Ti3Al7 [C2/m] by DFT-r2SCAN → surface energy γ of the lowest-energy face in its most stable termination 1.42 J/m², Φ (lowest-energy face, lowest-energy termination) 4.40 eV
rock-salt yttrium antimonide [No. 225] by DFT-r2SCAN → surface energy γ of the lowest-energy face in its most stable termination 0.60 J/m², Φ (lowest-energy face, lowest-energy termination) 4.07 eV
Th5Os2 [No. 15] by r2SCAN+rVV10 → surface energy γ of the lowest-energy face in its most stable termination 1.36 J/m²
cubic perovskite SrNbO3 [No. 221] by DFT-r2SCAN → surface energy γ of the lowest-energy face in its most stable termination 0.67 J/m², Φ (lowest-energy face, lowest-energy termination) 2.35 eV
Sb8Te3 [No. 166] by r2SCAN+rVV10 → surface energy γ of the lowest-energy face in its most stable termination 0.15 J/m², Φ (lowest-energy face, lowest-energy termination) 4.49 eV
CeRh2Au [No. 123] by DFT-r2SCAN → surface energy γ of the lowest-energy face in its most stable termination 1.23 J/m², Φ (lowest-energy face, lowest-energy termination) 3.94 eV
Sc5GeTe4 [No. 87] by DFT-r2SCAN → surface energy γ of the lowest-energy face in its most stable termination 0.44 J/m²
Sc2BiS [No. 62] by DFT-r2SCAN → surface energy γ of the lowest-energy face in its most stable termination 0.78 J/m², Φ (lowest-energy face, lowest-energy termination) 4.11 eV
ScRhGe [Pnma] by DFT-r2SCAN → surface energy γ of the lowest-energy face in its most stable termination 1.48 J/m², Φ (lowest-energy face, lowest-energy termination) 3.49 eV
Sc3NiSi3 [C2/m] by r2SCAN+rVV10 → surface energy γ of the lowest-energy face in its most stable termination 1.45 J/m², Φ (lowest-energy face, lowest-energy termination) 3.10 eV
NiRhSn4 [No. 123] by DFT-r2SCAN → surface energy γ of the lowest-energy face in its most stable termination 0.58 J/m², Φ (lowest-energy face, lowest-energy termination) 4.50 eV
PbNb6Te8 [No. 147] by r2SCAN+rVV10 → surface energy γ of the lowest-energy face in its most stable termination 0.34 J/m², Φ (lowest-energy face, lowest-energy termination) 4.71 eV
YPd3Al2 [Imma] by r2SCAN+rVV10 → surface energy γ of the lowest-energy face in its most stable termination 1.63 J/m²
Zr2PbC MAX phase by DFT-PBEsol → surface energy γ of the lowest-energy face in its most stable termination 1.05 J/m², Φ (lowest-energy face, lowest-energy termination) 4.76 eV
Re2N [No. 194] by DFT-r2SCAN → surface energy γ of the lowest-energy face in its most stable termination 1.18 J/m², Φ (lowest-energy face, lowest-energy termination) 5.79 eV
rock-salt ScN [Fm-3m] by DFT-r2SCAN → surface energy γ of the lowest-energy face in its most stable termination 1.36 J/m²
Y4S3 [No. 65] by DFT-r2SCAN → surface energy γ of the lowest-energy face in its most stable termination 0.66 J/m², Φ (lowest-energy face, lowest-energy termination) 2.63 eV
BaCuSi [P63/mmc] by DFT-r2SCAN → surface energy γ of the lowest-energy face in its most stable termination 0.32 J/m², Φ (lowest-energy face, lowest-energy termination) 2.30 eV
Zr4MoZn3 [Cmmm] by DFT-r2SCAN → surface energy γ of the lowest-energy face in its most stable termination 1.62 J/m², Φ (lowest-energy face, lowest-energy termination) 3.47 eV
HfWSi [No. 62] by DFT-r2SCAN → surface energy γ of the lowest-energy face in its most stable termination 2.42 J/m²
RbRh2Sb2 [No. 139] by r2SCAN+rVV10 → surface energy γ of the lowest-energy face in its most stable termination 0.36 J/m², Φ (lowest-energy face, lowest-energy termination) 2.45 eV
Pt3Te8 [No. 148] by r2SCAN+rVV10 → surface energy γ of the lowest-energy face in its most stable termination 0.31 J/m², Φ (lowest-energy face, lowest-energy termination) 4.78 eV
Sc3MgC4 [No. 71] by DFT-r2SCAN → surface energy γ of the lowest-energy face in its most stable termination 1.43 J/m², Φ (lowest-energy face, lowest-energy termination) 3.41 eV
Sc3AsS [No. 62] by DFT-r2SCAN → surface energy γ of the lowest-energy face in its most stable termination 0.94 J/m², Φ (lowest-energy face, lowest-energy termination) 3.52 eV
Sc5Sb4Se [No. 71] by DFT-r2SCAN → surface energy γ of the lowest-energy face in its most stable termination 0.53 J/m², Φ (lowest-energy face, lowest-energy termination) 3.89 eV
La12Ni6Al [No. 204] by DFT-r2SCAN → surface energy γ of the lowest-energy face in its most stable termination 0.70 J/m², Φ (lowest-energy face, lowest-energy termination) 2.81 eV
Sc6Al2O [P-3m1] by DFT-r2SCAN → surface energy γ of the lowest-energy face in its most stable termination 1.30 J/m², Φ (lowest-energy face, lowest-energy termination) 3.46 eV
GdMg2Ir [No. 63] by DFT-r2SCAN → surface energy γ of the lowest-energy face in its most stable termination 0.77 J/m², Φ (lowest-energy face, lowest-energy termination) 3.10 eV
La3AlC3 [No. 51] by r2SCAN+rVV10 → surface energy γ of the lowest-energy face in its most stable termination 0.75 J/m², Φ (lowest-energy face, lowest-energy termination) 2.90 eV
Y8C5 [No. 12] by DFT-r2SCAN → surface energy γ of the lowest-energy face in its most stable termination 0.72 J/m²
Y2Co2Al [No. 71] by r2SCAN+rVV10 → surface energy γ of the lowest-energy face in its most stable termination 1.06 J/m², Φ (lowest-energy face, lowest-energy termination) 3.59 eV
ZnSc3N2 [No. 194] by DFT-r2SCAN → surface energy γ of the lowest-energy face in its most stable termination 1.65 J/m², Φ (lowest-energy face, lowest-energy termination) 4.01 eV